compound	symmetry	theory	result
orthorhombic HfTaZr	Imma, No. 74	PET-MAD-S 1.6 (machine-learned potential)	Hill-averaged shear modulus GH 42.41 GPa; VRH Young's modulus 111.3 GPa; ΔE (vs. P3m1 phase) 74.29 meV/atom; VRH Poisson's ratio 0.312; longitudinal sound speed in the polycrystalline material 3.669 km s⁻¹; isotropic aggregate VS 1.917 km s⁻¹
rhombohedral BeHg3S2Se2	R3m, No. 160	PBEsol	Hill-averaged shear modulus GH 17.21 GPa; VRH Young's modulus 47.02 GPa; second-order elastic constant C11 76.94 GPa; second-order elastic constant C12 42.53 GPa; second-order elastic constant C13 46.20 GPa; second-order elastic constant C33 116.0 GPa
K5PdAgO2	P4/mmm	GAM	Hill-averaged shear modulus GH 11.04 GPa; VRH Young's modulus 27.84 GPa; second-order elastic constant C11 38.84 GPa; second-order elastic constant C12 6.21 GPa; second-order elastic constant C13 8.33 GPa
cubic ordered RbMg0.5Zn0.5F3	Fm-3m, No. 225	PET-MAD-S 1.6 (machine-learned potential)	Hill-averaged shear modulus GH 44.45 GPa; VRH Young's modulus 111.7 GPa; second-order elastic constant C11 128.9 GPa; second-order elastic constant C12 49.98 GPa; second-order elastic constant C44 48.14 GPa; VRH Poisson's ratio 0.256